| crystal | space group | system | functional | remark | result |
|---|---|---|---|---|---|
| Au3 Ge1 La4(001) slab | Pmm2, orthorhombic | outermost layer La, subsurface Au and Ge | r2SCAN | - | workfunction 2.48 eV |
| nantokite (CuCl) | - | (110) slab, outermost layer half a plane of CuCl, subsurface CuCl, from the bulk band edges | r2SCAN | - | conduction band minimum below the vacuum level 4.18 eV |
| Cd4 Mg1 Te5 | I-4m2, tetragonal | lithium-for-magnesium substitution | HSE06 | - | (+/0) level relative to the valence band maximum 0.07 eV; (+/0) level's depth below the conduction band minimum 1.79 eV; (0/−) level relative to the valence band maximum 0.07 eV; (0/−) level's depth below the conduction band minimum 1.79 eV |
| Ba1 Cu1 S3 Sc1 | Cmcm, orthorhombic | copper-on-scandium antisite defect | r2SCAN with HSE06 band edges | further charges may be stable | 0–0 transition energy for electron capture starting from charge state -1 1.02 eV; lattice relaxation energy for electron capture by the -1 charge state 0.47 eV; avg. phonon energy (e⁻ capture at q = -1) 17 meV; lower-bound estimate of the Huang–Rhys parameter S for electron trapping in charge state -1 27.6; classical barrier for nonradiative electron capture in the -1 charge state 0.15 eV; luminescence band maximum for radiative capture of an electron by the defect with charge -1 0.54 eV |
| Cs1 Na1 Te1 | P4/nmm, tetragonal | thulium-for-sodium substitution, growth conditions giving the lowest defect formation energy | r2SCAN+rVV10 with HSE06 band edges | further charges may be stable | formation energy with the Fermi level at midgap -0.21 eV |
| NiAs-type BaO | P63/mmc, hexagonal | oxygen monovacancy | DD-RSH-CAM | further charges may be stable | (2+/+) level relative to the valence band maximum 2.89 eV; (2+/+) level's depth below the conduction band minimum 2.05 eV; (+/0) level relative to the valence band maximum 4.13 eV; (+/0) level's depth below the conduction band minimum 0.81 eV |
| Mg2 Nb1 Rh3(10-10) slab | P-3m1, trigonal | outermost layer MgRh, subsurface NbRh | r2SCAN | - | scalar surface stress ½ Tr f (positive if tensile) 2.2 N/m |
| Cu7 Mn1(110) slab | Fm-3m, cubic | outermost layer half a plane of Cu, subsurface MnCu3 | r2SCAN | - | scalar surface stress ½ Tr f (positive if tensile) 1.7 N/m |
| Hf1 O4 Zr1 | Pc, monoclinic | pair made of a tantalum-for-hafnium substitution and a hafnium monovacancy, ordered alloy structure | HSE06 | the host may rearrange around Ta_Hf–v_Hf(0) | (0/−) level relative to the valence band maximum 1.75 eV; (0/−) level's depth below the conduction band minimum 3.84 eV |
| La1 O12 Y7 | C2/c, monoclinic | oxygen self-interstitial, growth conditions giving the lowest defect formation energy | r2SCAN with HSE06 band edges | - | charge-state +1 formation energy (E_F at the VB maximum) 1.03 eV; charge-state 0 formation energy (E_F at the VB maximum) 1.83 eV; charge-state -1 formation energy (E_F at the VB maximum) 3.84 eV; charge-state -2 formation energy (E_F at the VB maximum) 5.57 eV |
| Rh1 S1 Sb1(100) slab | P213, cubic | outermost layer SbS, subsurface Rh | r2SCAN | - | E_SS − E_V (filled surface states) 0.35 eV; unoccupied surface-state position below the conduction band edge 0.28 eV; scalar surface stress ½ Tr f (positive if tensile) 0.0 N/m |
| Br1 Cu1 O2 Sr2 | R-3m, rhombohedral | bromine monovacancy, growth conditions giving the lowest defect formation energy | r2SCAN with HSE06 band edges | - | charge-state +1 formation energy (E_F at the VB maximum) -0.10 eV; charge-state 0 formation energy (E_F at the VB maximum) 2.63 eV |